{"formula": "Sc₃CoC₄ on InAlP₂(001)", "xc": "r2SCAN", "interfacial energy [J/m2]": -0.45}